First-principles data

* cubic Mo (molybdenum) in Im3̄m, #229, pair of an off-centre F in a vacant Mo site and a substitutional S on the Mo site, separated by 2.60 Å, their lattice sites by 3.15 Å, no host atom adjacent to both, 4 Mo around F, 108-site supercell: PBEsol on rescaled r2SCAN geometries (remark: the same calculation in r2SCAN missed its lab check on indium's pairs in Cu and Ag; may include binding to the vacancy beside F) binding energy Eb (positive values indicate an attractive interaction) 0.772 eV
* free-standing monolayer 1H-MoS₂ at 2% biaxial tension with two S vacancies, one in each face and as close as possible, plus one adsorbed Pt atom: r2SCAN+rVV10 (remark: this method missed its lab check) E_ads at the most favorable site, referenced to the isolated atom, positive for binding 5.75 eV, lowest-energy-site energy with respect to bulk platinum 0.36 eV, ΔE at the most stable site, relative to an adatom on the defect-free sheet -2.49 eV
* Ru in P6₃/mmc, Si-F complex (substitutional Si and off-center substitutional F on two Ru sites), 96-atom host supercell: PBEsol on rescaled r2SCAN geometries (remark: the same calculation in r2SCAN missed its lab check on indium's pairs in Cu and Ag; may include binding to the vacancy beside F; the interaction reaches far, so further shells and periodic images may matter) E_bind for the most energetically favourable geometry found (positive if bound) 0.454 eV